{"formula": "γ-GeSe", "sg": "P63mc", "case": "Au substituting for Ge (site 1 of 2), 1 in 16", "xc": "r²SCAN+rVV10", "unit-cell edge length a [Å]": 3.720, "cell parameter along the c axis [Å]": 15.58, "average distance from the dopant site to its 3 nearest neighbors [Å]": 2.664, "volume change per atom [%]": -1.665}
{"formula": "AlCuNiIr", "sg": "No. 216", "xc": "DFT-r2SCAN", "unit-cell edge length a [Å]": 5.824, "volumetric mass density [g cm⁻³]": 11.48, "average distance from each atom to its closest neighbor [Å]": 2.522, "minimum nearest-neighbour distance [Å]": 2.522}
{"formula": "Ga2Co2Ir2FeMn", "sg": "No. 115", "case": "copper substituting for manganese, 1 out of 4", "xc": "DFT-r2SCAN", "unit-cell edge length a [Å]": 4.173, "cell parameter along the c axis [Å]": 5.898, "average distance from the dopant site to its 8 nearest neighbors [Å]": 2.536, "volume change per atom [%]": 0.094}
{"formula": "CsMgI3 (cesium magnesium iodide)", "sg": "No. 194", "xc": "DFT-r2SCAN", "unit-cell edge length a [Å]": 8.298, "cell parameter along the c axis [Å]": 7.039}
{"formula": "Nb2BiCsO7", "sg": "No. 26", "case": "sulfur substituting for oxygen (site 4 of 4), with 7.14% sulfur", "xc": "DFT-HSE06", "unit-cell edge length a [Å]": 11.53, "b [Å]": 5.628, "cell parameter along the c axis [Å]": 5.726, "average distance from the dopant site to its 2 nearest neighbors [Å]": 2.440, "volume change per atom [%]": 7.257}
{"formula": "InCu4Ca", "sg": "No. 216", "xc": "DFT-r2SCAN", "unit-cell edge length a [Å]": 7.186}
{"formula": "CrLi2Cl4", "sg": "No. 15", "xc": "DFT-r2SCAN", "remark": "not the ground state", "unit-cell edge length a [Å]": 10.14, "b [Å]": 10.14, "cell parameter along the c axis [Å]": 7.423}
{"formula": "W", "sg": "Pm-3n", "case": "Lu substituting for W (12-fold site), 1 in 32", "xc": "DFT-r2SCAN", "unit-cell edge length a [Å]": 5.074, "average distance from the dopant site to its 12 nearest neighbors [Å]": 2.901, "volume change per atom [%]": 1.282}
{"formula": "ordered HfSe1.75Te0.25", "sg": "No. 156", "case": "antimony substituting for selenium (site 6 of 7), 1 out of 21", "xc": "r²SCAN+D3(BJ)", "unit-cell edge length a [Å]": 3.776, "cell parameter along the c axis [Å]": 25.21, "average distance from the dopant site to its 3 nearest neighbors [Å]": 2.881, "volume change per atom [%]": 0.218}
{"formula": "Pt3AgCu8", "sg": "Pmmm", "case": "Pd substituting for Pt (next to 12 Cu), 1 in 12", "xc": "DFT-r2SCAN", "unit-cell edge length a [Å]": 3.640, "b [Å]": 3.778, "cell parameter along the c axis [Å]": 11.30, "average distance from the dopant site to its 12 nearest neighbors [Å]": 2.611, "volume change per atom [%]": -0.059}
{"formula": "AgNi6Ir", "sg": "No. 69", "xc": "DFT-r2SCAN", "unit-cell edge length a [Å]": 5.261, "b [Å]": 7.013, "cell parameter along the c axis [Å]": 10.36, "volumetric mass density [g cm⁻³]": 11.34, "average distance from each atom to its closest neighbor [Å]": 2.455, "average distance from Ag to its 12 nearest neighbors [Å]": 2.611}
{"formula": "Zn5Cd5S8Se2", "sg": "No. 8", "case": "bismuth substituting for selenium (site 2 of 2), 1 out of 4", "xc": "DFT-r2SCAN", "unit-cell edge length a [Å]": 29.45, "b [Å]": 3.958, "cell parameter along the c axis [Å]": 8.062, "average distance from the dopant site to its 4 nearest neighbors [Å]": 2.725, "volume change per atom [%]": 1.406}
{"formula": "Li3NbO4 (lithium orthoniobate)", "sg": "No. 31", "xc": "DFT-HSE06", "unit-cell edge length a [Å]": 6.494, "b [Å]": 5.597, "cell parameter along the c axis [Å]": 4.942, "volumetric mass density [g cm⁻³]": 3.286, "average distance from each atom to its closest neighbor [Å]": 1.887, "minimum nearest-neighbour distance [Å]": 1.843}
{"formula": "MnZnSnO4", "sg": "Imma", "case": "Sb substituting for Sn, 1 in 4", "xc": "DFT-PBEsol", "unit-cell edge length a [Å]": 5.984, "b [Å]": 6.332, "cell parameter along the c axis [Å]": 8.881, "average distance from the dopant site to its 6 nearest neighbors [Å]": 2.256, "volume change per atom [%]": 0.729}
{"formula": "Ag3Pd3Sn2", "sg": "Pmm2", "xc": "DFT-r2SCAN", "unit-cell edge length a [Å]": 4.659, "b [Å]": 5.894, "cell parameter along the c axis [Å]": 5.009, "volumetric mass density [g cm⁻³]": 10.63, "average distance from each atom to its closest neighbor [Å]": 2.861, "average distance from Pd to its 12 nearest neighbors [Å]": 2.895}
{"formula": "β-ytterbium borate", "xc": "DFT-r2SCAN", "unit-cell edge length a [Å]": 4.902, "cell parameter along the c axis [Å]": 16.09}